formula & space group & case & functional & remark & result \\
\hline
Ga-Zn-O in the amorphous phase (Ga:Zn at. ratio 1:1) & - & O atom (neighbours Ga at 1.83 Å (which has 4 O), Ga at 1.83 Å (4 O), Zn at 2.05 Å (5 O)), defect-free, melt-quenched sample 1 & r²SCAN ΔSCF & not checked against measurements; a learned potential made the glass & O 1s BE shift vs. mean O BE of the defect-free film 0.09 eV \\
an isolated pair of neutral B and Nb atoms & - & lowest electronic state found, head-on collision, by centre-of-mass energy & scalar-relativistic PBE0 & not checked against measurements & distance of closest approach r0 at E = 1000 eV 0.3774 angstrom; distance of closest approach r0 at E = 3000 eV 0.2332 angstrom \\
zinc blende GaN with Sc on 33.3% of the cation sites & - & stress-free, one quasi-random Ga32Sc16N48 cell & LDA & not checked against measurements & energy referenced to the wurtzite polymorph 33.5 meV per formula unit \\
Cu (111), bare & - & reaction C4H10N* + H2O → BuNH2 + OH* at a full inhibitor layer of butylamine (bound by BuNH2 → C4H10N* + ½ H2; 6.1 per nm²), 1.48 nm² supercell & RPBE//r²SCAN+rVV10 & r2SCAN+rVV10 missed its lab check on layers' densities and losses & energy change of reaction from isolated reactants to adsorbed products 0.50 eV; reaction energy from the separated reactants to the separated products -1.11 eV; energy of desorption of the volatile product -1.61 eV \\
Al-substituted Si site in an a-SiO₂ stack with TiN(001) electrodes on both sides and 1.7 more O per square nanometre & - & d = 2.1 Å from the electrode's outermost plane, interface 1, 1 N + 3 O coordination, 8.6×10¹³ cm^-2 & GGA-PBEsol & one site in one model; not checked against measurements & formation energy at the electrode's Fermi level (against fcc Al and Si) -1.10 eV \\
c-indium sesquioxide & - & phosphorus at the oxygen position (PO), spin state with total moment 1 μB for defect charge +2 and 0 μB for defect charge +1 & DD-r²SCAN & it has rearranged away from the named sites; one charge is never the lowest (negative U); such values missed their lab check & Franck–Condon relaxation energy in charge state +2 after a vertical transition from charge state +1 0.85 eV; Huang–Rhys factor in charge state +2, starting from the geometry of charge state +1 26; effective harmonic phonon energy of the q = +2 potential energy curve in the +2/+1 configuration coordinate diagram 28 meV; Franck–Condon relaxation energy in charge state +1 after a vertical transition from charge state +2 0.91 eV; Huang–Rhys factor in charge state +1, starting from the geometry of charge state +2 26; effective harmonic phonon energy of the q = +1 potential energy curve in the +2/+1 configuration coordinate diagram 30 meV \\
diamond cubic elemental silicon & #227 & substitutional molybdenum (MoSi), charge 0, spin 1, about Td symmetry, nucleus: Si with 3 Si at 2.35 Å and 1 Mo at 2.45 Å, 2.45 Å from the atom with the most spin, mean of 4 alike & PBEsol on HSE06 geometries & the isotropic part lacks core polarization & isotropic hyperfine constant a(²⁹Si) 25.6 MHz; ²⁹Si anisotropic hyperfine parameter b (with A∥ = a + 2b) 0.90 MHz \\
scission of surface-bound SiCl₃CH₂CHCH₂ into surface-bound CH₂CHCH₂ and SiCl₃ on the Co/Si termination of CoSi₂(110) & - & - & harmonic transition-state theory on RPBE//rev-vdW-DF2 & only an estimate, as no saddle converged & log₁₀ of the forward rate constant kf (s⁻¹) at 200 °C -1.6; log₁₀ of the forward rate constant kf (s⁻¹) at 300 °C 0.9; log₁₀ of the forward rate constant kf (s⁻¹) at 400 °C 2.6; log10 of the backward rate constant in site⁻¹ s⁻¹ at 300 °C and unit coverages -2.0; log10 of the reactive uptake coefficient per gas-surface collision at T = 300 °C -18.7 \\
initially bare AlN(10-10), after replacing 1.1 N per nm² by 3 Br each & - & 0.93 nm² cell & HSE06//r²SCAN+rVV10 & - & vacuum-level shift ΔE_vac from the unmodified surface, with the slab-interior potential as reference 1.07 eV \\
Pd5As & C2/m & r2SCAN structure, axes a < b < c & r²SCAN & - & Fermi velocity averaged over the Fermi surface 4.06 ×10⁵ m/s \\
L10 TiGa & #123 & - & r²SCAN & - & unit cell dimension a 2.795 angstrom; length of lattice vector c 3.9524 angstrom \\
wurtzite-structure AlN containing 8.33 at.% zinc and 8.33 at.% silicon relative to total cations & - & ε = -2% (biaxial), (0001) film, Al₄₀Zn₄Si₄N₄₈ SQS supercell, collective wurtzite-to-wurtzite inversion via the layered-hexagonal geometry & HSE06 on r²SCAN+rVV10 geometries & not checked against measurements & polarization switching barrier 608.7 meV per formula unit \\